Simulation summary

Ni4Cu4Zn (space group I4/mmm), (001) surface, 5.3 Å film
functional: PBEsol
surface energy: 2.21 J/m2

Mo2W3Ta2 (space group C2/m), titanium substitutional on tantalum (Ti_Ta), 1 in 8
functional: r2SCAN+rVV10+SOC
density of states within about 0.4 eV of the Fermi level: 0.563 states/eV per atom

(010) In2Ti surface (space group Cmmm), 13.1 Å film
functional: r2SCAN+SOC
surface energy: 1.04 J/m2

AuHf3N (space group Pm-3m), neutral gold on the hafnium site (Au_Hf), 40-atom cell
functional: PBEsol
density of states within about 0.4 eV of the Fermi level: 0.555 states/eV per atom

(10-10) AgLaCs2I6 surface (space group P-3m1), 21.7 Å film
functional: PBEsol+D3
remark: doubtful: it includes the strain energy of another functional's geometry
surface energy: 0.22 J/m2

zircon-type VLuO4 (space group I4_1/amd), phosphorus substitutional on oxygen (P_O), 12.5% P
functional: mBEEF
calculated widest gap near the Fermi level: 0.819 eV
calculated gap between filled and empty levels: 0.819 eV
experimental value: undoped VLuO4 (I41/amd): band gap = 3.8 eV (single crystal)

HgSnSe2 (space group R3m), neutral tin on the mercury site (Sn_Hg), 28-atom cell
functional: HSE06+D3(BJ)
calculated widest gap near the Fermi level: 0.913 eV
calculated gap between filled and empty levels: 0.913 eV

Cu4AuRh (space group F-43m), neutral gold monovacancy (V_Au), 24-atom cell, from the pure elements
functional: PBEsol
formation energy: 2.23 eV